Computed values

Formula; Case; Functional; Remark; Result
nitrogen substituting for oxygen together with added hydrogen near the amorphous Al2O3/amorphous InGaZn4O7 interface; distance from interface 1 into the amorphous InGaZn4O7: 2.2 Å; DFT-HSE06; "one site in one model; the passivant doesn't stay bonded at the defect; its depth differs with its charge; this method missed its lab check"; isotropic N-14 hyperfine coupling of the atom with the most spin (charge state +1) 26.1 MHz
C interstitial near the nitrided SiO2/4H-SiC interface on the polar faces; 0.6 Å into the amorphous SiO2 from interface 2, the C face, (000-1), of 4H-SiC against nitrided SiO2, bonded to 1 N + 1 O + 1 Si at charge +2, bonded to 1 N + 1 O + 2 Si at charge -2; DFT-HSE06; "one site in one model; its depth differs with its charge; this method missed its lab check"; isotropic N-14 hyperfine coupling of the atom with the most spin (charge state +1) 26.0 MHz
Al vacancy near the heterointerface of Al0.5Ga0.5N grown pseudomorphically on GaN(0001); Ga-polar (0001) GaN/Al0.5Ga0.5N interface 1, 4.1 Å into the Al0.5Ga0.5N, site with 4 N bonds; DFT-HSE06; "one site in one model; the defect moves or rebonds away from this site; this method missed its lab check"; isotropic N-14 hyperfine coupling of the atom with the most spin (charge state +2) 53.4 MHz
V_O with 2 N substituting for 2 adjacent O, near the amorphous SiO2/amorphous InGaZnO4 interface; distance from interface 1 into the amorphous SiO2: 0.3 Å; DFT-HSE06; "one site in one model; involves a charge at which two N have bonded as N2 or its anion; the defect moves or rebonds away from this site; this method missed its lab check"; isotropic N-14 hyperfine coupling of the atom with the most spin (charge state +3) 26.7 MHz